{"formula": "a 5-layer stack of BN in Ab Bc Ca Ac Ba stacking", "case": "sites lettered from the bottom, anions in capitals", "xc": "DFT-LDA", "remark": "not checked against measurements", "VBM relative to the vacuum level above [eV]": -5.989, "conduction band edge E_c relative to the vacuum level on the upper side [eV]": -2.173}